transition-state theory on r²SCAN+rVV10 gives the reaction O-H* + Mo(NMe2)4 → O-Mo(NMe2)3* + HNMe2 (Mo(NMe2)4 = tetrakis(dimethylamido)molybdenum) on amorphous HfO2 film surface with an areal OH density of 6.7/nm² (1.19 nm² surface unit cell, gas-phase pressure of 10 Pa) (remark: this method missed its lab check on sticking probabilities; a spin crossing wasn't calculated; a structure isn't fully relaxed; its electronic state is in doubt; one patch of a glass that a learned potential made; the path was followed in a higher electronic state) an Arrhenius E_a of the reaction from the adsorbed state at 250 °C of 0.10 eV, a log10(ν / s⁻¹) of the reaction out of the adsorbed state at 250 °C of 13.2 and a lg(k/s⁻¹) for the reaction starting from the adsorbed state, 250 °C of 12.3.
transition-state theory on HSE06-D3(BJ)//r²SCAN+rVV10 predicts that the reaction O-H* + HfCl4 → O-HfCl3* + HCl at a full inhibitor layer of 3-hexyne (bound by hexyne + H* → C6H11*; 2.7 per nm²), less one molecule per cell, on amorphous WO3 with 4.1 OH/nm² (model of the native oxide on W) (1.46 nm² surface unit cell, gas-phase pressure of 10 Pa) (remark: not checked against measurements; one patch of a glass that a learned potential made; with estimated vibrations) has an Arrhenius E_a of the reaction from the adsorbed state at 250 °C of 0.59 eV, a lg(k/s⁻¹) for the reaction starting from the adsorbed state, 250 °C of 7.4 and a log10 of the reactive sticking probability at 250 °C of -1.1.
transition-state theory on rev-vdW-DF2//r²SCAN+rVV10 predicts that the reaction Y(MeCp)3 → C18H20Y* + H* (by C-H scission; Y(MeCp)3 = tris(methylcyclopentadienyl)yttrium) at a full inhibitor layer of aniline (bound by aniline → C6H6N* + ½ H2; 2.7 per nm²) on bare tungsten(110) (1.48 nm² surface unit cell, gas-phase pressure of 10 Pa) (remark: not checked against measurements; the inhibitors move aside, over an unknown barrier; with estimated vibrations) has an Arrhenius E_a of the reaction from the adsorbed state at 250 °C of 0.91 eV, a lg(k/s⁻¹) for the reaction starting from the adsorbed state, 250 °C of 2.6, a common logarithm of the rate coefficient for the reverse process (per second) at 250 °C of 7.5 and a log10 of the reactive sticking probability at 250 °C of -8.1.
transition-state theory on optB88-vdW//r²SCAN+rVV10 predicts that the reaction O-H* + Cu(hfac)2 → O-Cu(hfac)* + Hhfac (Cu(hfac)2 = bis(hexafluoroacetylacetonato)copper) at a full inhibitor layer of (dimethylamino)trimethylsilane (bound by SiMe3(NMe2) + H* → SiC3H9* + C2H7N; 2.8 per nm²), less one molecule per cell, on amorphous SiO2 with 4.1 OH per nm² (1.45 nm² cell, gas at 10 Pa) (remark: not checked against measurements; an unconfirmed saddle; one patch of a glass that a learned potential made; the slab has a lower form; with estimated vibrations) has an Arrhenius E_a of the reaction from the adsorbed state at 250 °C of 1.20 eV, a lg(k/s⁻¹) for the reaction starting from the adsorbed state, 250 °C of 0.7, a common logarithm of the rate coefficient for the reverse process (per second) at 250 °C of 10.9 and a log10 of the reactive sticking probability at 250 °C of -6.6.
transition-state theory on r²SCAN+rVV10 predicts that the reaction Mo(CO)2(NO)* + H2 → MoH(CO)2(NO)* + H* (with that H on an atom that held the fragment) on hydroxylated monoclinic ZrO2(-111), with 4.5 bridging OH per nm², carrying the product of O-H* + Mo(MeCp)(CO)2(NO) → O-Mo(CO)2(NO)* + MeCpH (1.33 nm² surface unit cell, gas-phase pressure of 10 Pa) (remark: not checked against measurements; the reference surface relaxed to a lower form) has an Arrhenius E_a of the reaction from the adsorbed state at 250 °C of 0.43 eV, a log10(ν / s⁻¹) of the reaction out of the adsorbed state at 250 °C of 9.4, a lg(k/s⁻¹) for the reaction starting from the adsorbed state, 250 °C of 5.2, a common logarithm of the rate coefficient for the reverse process (per second) at 250 °C of 1.2 and a log10 of the gross forward rate per site in s⁻¹ at 250 °C, not corrected for the reverse reaction of -1.8.
transition-state theory on optB88-vdW//r²SCAN+rVV10 gives the reaction Ru(cymene)(chd·H)* + H2 → RuH(cymene)* + chd·H2 on β-Si3N4(0001) with 6.0 OH and 6.0 NH per nm², carrying the product of O-H* + Ru(cymene)(chd) → O-Ru(cymene)(chd·H)* (1.50 nm² surface unit cell, gas-phase pressure of 10 Pa) (remark: not checked against measurements; a lower path may exist; the saddle may be that of another motion; the slab has a lower form) an Arrhenius E_a of the reaction from the adsorbed state at 250 °C of 0.65 eV, a lg(k/s⁻¹) for the reaction starting from the adsorbed state, 250 °C of 7.0, a common logarithm of the rate coefficient for the reverse process (per second) at 250 °C of 6.5 and a log10 of the reactive sticking probability at 250 °C of -5.9.
transition-state theory on optB88-vdW//r²SCAN+rVV10 predicts that the reaction F* + HfCl4 → Cl* + HfFCl3 at a full inhibitor layer of aniline (bound by aniline → aniline*; 0.9 per nm²) on fluorine-functionalized amorphous Al2O3 at a coverage of 7.2 F/nm² (1.11 nm² surface unit cell, gas-phase pressure of 10 Pa) (remark: not checked against measurements; one patch of a glass that a learned potential made; the slab has a lower form; with estimated vibrations) has an Arrhenius E_a of the reaction from the adsorbed state at 250 °C of 0.29 eV, a lg(k/s⁻¹) for the reaction starting from the adsorbed state, 250 °C of 10.3 and a log10 of the reactive sticking probability at 250 °C of -0.1.
transition-state theory on r²SCAN+rVV10 gives the reaction [C5H4N]* + Ru(PhEt)(Et-chd) → [C5H4N]Ru(PhEt)* + Et-chd (Ru(PhEt)(Et-chd) = (1-ethyl-1,4-cyclohexadiene)(ethylbenzene)ruthenium) at a full inhibitor layer of pyridine (bound by pyridine → C5H4N* + ½ H2; 4.7 per nm²) on bare copper(111) (1.48 nm² surface unit cell, gas-phase pressure of 10 Pa) (remark: not checked against measurements; a surface atom is drawn up, over an unknown barrier; from a constrained structure, not a true saddle; with estimated vibrations) an Arrhenius E_a of the reaction from the adsorbed state at 250 °C of 3.77 eV, a log10(ν / s⁻¹) of the reaction out of the adsorbed state at 250 °C of 15.9, a lg(k/s⁻¹) for the reaction starting from the adsorbed state, 250 °C of -20.5 and a log10 of the reactive sticking probability at 250 °C of -33.8.
transition-state theory on r²SCAN+rVV10 predicts that the reaction [C9H15N2]* + Ru(tmm)(CO)3 → [C9H15N2]Ru(tmm)(CO)2* + CO (Ru(tmm)(CO)3 = tricarbonyl(trimethylenemethane)ruthenium) at a full inhibitor layer of 1,3-diisopropylimidazol-2-ylidene (bound by IiPr → C9H15N2* + ½ H2; 1.7 per nm²), less one molecule per cell, on bare TiN(100) slab (1.78 nm² surface unit cell, gas-phase pressure of 10 Pa) (remark: not checked against measurements; a lower path may exist; an upper limit; from a constrained structure, not a true saddle; other bonds change too; the true top may be higher; with estimated vibrations) has an Arrhenius E_a of the reaction from the adsorbed state at 250 °C of 2.98 eV, a log10(ν / s⁻¹) of the reaction out of the adsorbed state at 250 °C of 13.1, a lg(k/s⁻¹) for the reaction starting from the adsorbed state, 250 °C of -15.6 and a log10 of the reactive sticking probability at 250 °C of -21.4.
transition-state theory on r²SCAN+rVV10 predicts that the reaction Cu(hfac)2 → C10HCuF12O4* + H* (by C-H scission; Cu(hfac)2 = bis(hexafluoroacetylacetonato)copper) at a full inhibitor layer of (dimethylamino)trimethylsilane (bound by SiMe3(NMe2) → SiC5H14N* + ½ H2; 1.9 per nm²) on bare Ru(0001) (1.57 nm² cell, gas at 10 Pa) (remark: not checked against measurements; an unconfirmed saddle; the adsorbed precursor is ionized, so this holds only at about one per cell; the inhibitors move aside, over an unknown barrier; with estimated vibrations) has an Arrhenius E_a of the reaction from the adsorbed state at 250 °C of 0.49 eV, a log10(ν / s⁻¹) of the reaction out of the adsorbed state at 250 °C of 10.6 and a lg(k/s⁻¹) for the reaction starting from the adsorbed state, 250 °C of 5.8.
transition-state theory on r²SCAN+rVV10 predicts that the reaction Ru(tmm)(CO)3 → C7H5O3Ru* + H* (by C-H scission; Ru(tmm)(CO)3 = tricarbonyl(trimethylenemethane)ruthenium) on bare NiAl(110) (0.92 nm² cell, gas at 10 Pa) (remark: this method missed its lab check on sticking probabilities; a higher saddle may lie on the way; the adsorbed molecule has a nearly broken bond; with estimated vibrations) has an Arrhenius E_a of the reaction from the adsorbed state at 250 °C of 0.72 eV, a log10(ν / s⁻¹) of the reaction out of the adsorbed state at 250 °C of 13.4 and a lg(k/s⁻¹) for the reaction starting from the adsorbed state, 250 °C of 6.5.
transition-state theory on rev-vdW-DF2//r²SCAN+rVV10 gives the reaction Ru(tmm)(CO)3 → Ru(tmm)(CO)2* + CO* (Ru(tmm)(CO)3 = tricarbonyl(trimethylenemethane)ruthenium) on 1 ML H(fcc)/Co(0001) (0.84 nm² surface unit cell, gas-phase pressure of 10 Pa) (remark: this method missed its lab check on sticking probabilities; a lower path may exist; another reaction may be faster) an Arrhenius E_a of the reaction from the adsorbed state at 250 °C of 2.14 eV, a lg(k/s⁻¹) for the reaction starting from the adsorbed state, 250 °C of -9.5, a common logarithm of the rate coefficient for the reverse process (per second) at 250 °C of -1.2 and a log10 of the gross forward rate per site in s⁻¹ at 250 °C, not corrected for the reverse reaction of -19.2.
transition-state theory on optB88-vdW//r²SCAN+rVV10 gives the reaction [C2H5O]* + MoO2Cl2 → Cl* + [C2H5O]MoO2Cl at a full inhibitor layer of ethanol (bound by EtOH + OH* → C2H5O* + H2O; 3.4 per nm²), less one molecule per cell, on amorphous MoO3 with 4.1 OH per nm² (a model of molybdenum's native oxide) (1.46 nm² cell, gas at 10 Pa) (remark: not checked against measurements; from a constrained structure, not a true saddle; one patch of a glass that a learned potential made; the constraint may raise the top; the products lie above the transition state; with estimated vibrations) an Arrhenius E_a of the reaction from the adsorbed state at 400 °C of 0.59 eV, a lg(k/s⁻¹) for the reaction starting from the adsorbed state, 400 °C of 8.8 and a log10 of the reactive sticking probability at 400 °C of -2.3.
transition-state theory on optB88-vdW//r²SCAN+rVV10 gives the reaction MoO2Br* + H2 → MoHO2* + HBr on Cu2O(100) with 5.6 μ-OH per square nanometre (modelling native copper oxide) carrying the O-MoO2Br* from O-H* + MoO2Br2 → O-MoO2Br* + HBr (1.43 nm² surface unit cell, gas-phase pressure of 10 Pa) (remark: not checked against measurements) an Arrhenius E_a of the reaction from the adsorbed state at 250 °C of 1.44 eV, a lg(k/s⁻¹) for the reaction starting from the adsorbed state, 250 °C of -3.8, a common logarithm of the rate coefficient for the reverse process (per second) at 250 °C of 9.6, an activation energy from the local Arrhenius slope for gaseous product desorption at 250 °C of 0.28 eV, a log10(k_des/s⁻¹) of the gaseous product at 250 °C of 11.8 and a log10 of the reactive sticking probability at 250 °C of -15.9.